Computed values

Ba2CaTaO6 (C2/m) by GGA-PBEsol → Debye characteristic temperature from elastic data 338.5 K
InAl6P7 (indium aluminum phosphide) (I-4m2, #119), neutral interstitial indium, 28-atom cell, from the pure elements by LDA (remark: doubtful: it includes the strain energy of another functional's geometry) → ΔE_f 3.4 eV
Pd-Ag-Sn compound PdAgSn4 (P4/mmm, #123), (101) surface plane, 15.1 Å film by rev-vdW-DF2 → electron work function 4.3 eV
ordered Mg0.5Cd0.5S0.75Se0.25 (Cmmm, #65), neutral sulfur vacancy (next to 2 Cd and 4 Mg), 32-atom cell by DD-RSH-CAM → calculated maximum gap around the Fermi energy 1.742 eV, calculated highest occupied to lowest unoccupied eigenvalue gap 1.742 eV